barium bismuth fluoride (Ba$_2$BiF) (Cmce)
functional: r2SCAN meta-GGA
formation energy: -2.21 eV atom⁻¹

zirconium oxide (Zr$_9$O) (P$\bar{1}$)
functional: r2SCAN meta-GGA
volume per atom: 21.3 Å3/atom

cesium thallium lutetium fluoride (CsTlLuF$_5$) (P$\bar{1}$)
functional: DFT (PBE)
volume per atom: 20.5 Å3/atom

rhodium chromium antimonide (Rh$_2$CrSb) (I4/mmm)
functional: r2SCAN meta-GGA
largest site-resolved magnetic moment: 3.36 μB
magnetization: 0.00 T
unsigned degree of spin polarisation at E$_F$: 0.0 %
min(E$_{non}$-FM) − E$_{FM}$: -185 meV per magnetic atom

hafnium nickel nitride (Hf$_3$NiN) (Cmcm)
functional: r2SCAN+rVV10
formation energy: -1.12 eV atom⁻¹

BaH$_3$O$_5$Sb (P$\bar{1}$)
functional: r2SCAN+rVV10
volume per atom: 10.9 Å3/atom

Mn5PtSn2 (P4/mmm)
functional: DFT (PBE)
largest site-resolved magnetic moment: 3.16 μB
magnetization: 0.00 T
unsigned degree of spin polarisation at E$_F$: 0.0 %
min(E$_{non}$-FM) − E$_{FM}$: -60 meV per magnetic atom

cubic elpasolite cesium sodium yttrium fluoride
functional: DD-r2SCANH with spin-orbit coupling
calculated E$_{gap}$: 12.50 eV

Sc<sub>2</sub>HgS<sub>4</sub> (Fd-3m)
functional: r2SCAN+rVV10
volume per atom: 22.2 Å3/atom

Rb2SeO3 (P-3m1)
functional: G0W0 with the Bethe-Salpeter equation (from r2SCAN)
remark: estimated for the indirect exciton, with the direct one at 5.48 eV
calculated G0W0+BSE optical gap: 5.23 eV

cesium thallium aluminum fluoride (CsTl$_2$AlF$_6$) (I4/mmm)
functional: r2SCAN meta-GGA
formation energy: -2.91 eV atom⁻¹

NOSc$_2$ (I4$_1$/amd)
functional: r2SCAN meta-GGA
magnetization M: 0.00 μ_B/atom

iron vanadium molybdenum oxide (FeVMoO$_7$) (Pm)
functional: DFT (PBE)
formation energy: -1.88 eV atom⁻¹

Nb-Pt-Be compound NbPtBe (Pnma)
functional: r2SCAN meta-GGA
mass density: 12.09 g cm⁻³
decomposition energy (negative if stable): -22 meV/atom
cohesive energy of the solid: 5.97 eV atom⁻¹
total DOS at the Fermi energy: 0.62 per eV per atom

LiF·2H$_2$O (I$\bar{4}$2d)
functional: DD-r2SCANH
calculated E$_{gap}$: 11.97 eV

MnOF (P21/m)
functional: r2SCAN+rVV10
volume per atom: 11.0 Å3/atom